DFT results

TlAuP2 (space group R3m), (11-20) slab, 6.1 Å thick by DFT-PBEsol -> WF 4.73 eV